formula, system, method, remark, ¹⁷O QCC (C_Q) [MHz]
a-InGaZnO₄ (cooling rate 3 K/ps), "O atom (bonded to 1 In, 2 Ga and 1 Zn; 2.89 Å from the defect) at an O vacancy holding two H (charge 0; as two H on metals; the missing O was bonded to 1 In, 1 Ga and 1 Zn; nearest metals Zn at 2.1 Å, In at 2.1 Å, Zn at 2.7 Å, Ga at 3.0 Å and Ga at 3.1 Å)", HSE06 on r2SCAN geometries, "such values missed their lab check; a learned potential made the glass; the sign means little, as η is near 1", -3.05